Computed values

Compound  Symmetry  Theory  Remark  ΔH<sub>f</sub> [eV per atom]
Pd<sub>2</sub>AuAgSn  #156  r²SCAN-L  -  -0.18
Y3SbBi2  P-3m1  LDA  doubtful: it includes the strain energy of another functional's geometry  -1.07
Cu<sub>2</sub>InSnSb<sub>2</sub>  #160  OFR2  doubtful: it relaxed to a cell whose proportions differ from the given one's by over 8%  0.06
Pd<sub>5</sub>CdSe  #123  LDA  doubtful: it includes the strain energy of another functional's geometry  -0.27